| formula | system | theory | remark | result |
|---|---|---|---|---|
| bare (100) face of Si$_{0.5}$Ge$_{0.5}$ reconstructed into a p(2×2) pattern of tilted dimers | one impact of a neutral 25 eV Ar atom, incident along the normal, aimed at a point 0.1 Å from the highest atom, which is Ge, on a line that passes 0.09 Å from Ge at the top and 1.84 Å from Ge 1.7 Å below the top, slab at 0 K, depths below the host's highest atom, negative above it | r²SCAN molecular dynamics | one trajectory, not a mean | kinetic energy of the projectile (at 1.2 fs) 25.00 eV; kinetic energy of the projectile (at 7.1 fs) 24.87 eV; kinetic energy of the projectile (at 13.1 fs) 24.10 eV; kinetic energy of the projectile (at 19.2 fs) 20.54 eV; kinetic energy of the projectile (at 26.6 fs) 4.02 eV; kinetic energy of the projectile (at 31.3 fs) 0.23 eV |
| bare (111) face of Pt | one impact of a neutral 6.8 eV Xe atom, θ$_i$ = 30° from the normal, impact parameters b$_1$ = 1.76 Å and b$_2$ = 1.02 Å (both top-layer Pt), T$_s$ = 0 K, depth = 0 at the topmost host atom, negative above | r²SCAN molecular dynamics | one trajectory, not a mean | kinetic energy of the projectile (at 1.3 fs) 6.85 eV; kinetic energy of the projectile (at 24 fs) 6.90 eV; kinetic energy of the projectile (at 44.4 fs) 6.92 eV; kinetic energy of the projectile (at 64.9 fs) 6.66 eV; kinetic energy of the projectile (at 86.5 fs) 4.95 eV; kinetic energy of the projectile (at 96.5 fs) 3.85 eV |
| bare (100) face of W | one impact of a neutral 15 eV He atom, 0° off-normal, 0 K slab, initial line of flight 1.63 Å from W in the top layer and 1.06 Å from W at z = 1.5 Å, depth z positive into the slab from the outermost host atom | r²SCAN molecular dynamics | one trajectory, not a mean | kinetic energy of the projectile (at 0.5 fs) 14.95 eV; kinetic energy of the projectile (at 2.9 fs) 14.83 eV; kinetic energy of the projectile (at 5.3 fs) 14.53 eV; kinetic energy of the projectile (at 7.8 fs) 13.83 eV; kinetic energy of the projectile (at 10.4 fs) 12.30 eV; kinetic energy of the projectile (at 13.2 fs) 10.35 eV |
| rearranged form of amorphous SiO2 with F | one impact of a neutral 15 eV Ar atom, incident along the normal, aimed at a point 0.1 Å from the highest Si atom, on a line that passes 0.89 Å from F 0.8 Å above the top and 0.10 Å from Si 0.4 Å below the top, slab at 0 K, at the moment of the greatest force on the projectile | r²SCAN molecular dynamics | the total energy wasn't well conserved; one trajectory, not a mean; a learned potential made the glass | kinetic energy of the projectile 7.71 eV |